First-principles data

With r2SCAN meta-GGA, we obtain for the Al_In-H complex near the amorphous Al2O3/bixbyite In2O3(001) interface (in bixbyite In2O3, 3.7 Å from interface 1) (remark: one site in one model; not checked against measurements) a binding energy (positive if bound) relative to interstitial H 7.3 Å into the bixbyite In2O3 (Fermi level at the VBM of bixbyite In2O3) of 0.14 eV, a binding energy (positive if bound) relative to interstitial H 7.3 Å into the bixbyite In2O3 (Fermi level at mid-gap of bixbyite In2O3) of 0.14 eV and a binding energy (positive if bound) relative to interstitial H 7.3 Å into the bixbyite In2O3 (Fermi level at the CBM of bixbyite In2O3) of 0.14 eV.